r2SCAN+rVV10 run on adsorbate-free Rh (111) facet, surface Rh atom (bonded to 9 Rh, and to C of the adsorbate; level with the adsorbate-free surface's top heavy atom; one of 3 alike) beside reacted AlMe2(OiPr) (split into C4H10AlO (on Rh) and CH3 (on Rh)), surface coverage 1.01 nm⁻² (remark: other products may be lower) finished: shortest bond length Rh-Rh = 2.63 Å, longest bond length Rh-Rh = 2.71 Å, bond length Rh-C (to the adsorbate) = 2.24 Å